Task: estimate the rev-vdW-DF2 result for Ir(acac)(CO)$_2$* → Ir(CO)$_2$* + acac* on Ir(211) with 7.7 CO nm⁻² preadsorbed (1.82 nm² cell, acac: acetylacetonate).
Answer: iridium-oxygen distance in the activated complex (bond being broken) 2.87 Å, rigid-slab imaginary frequency at the first-order saddle point, given as a positive number 74 cm⁻¹, net adsorbate charge at the transition state from Bader analysis -0.16 e and ZPE(TS) − ZPE(reactant state) -0.04 eV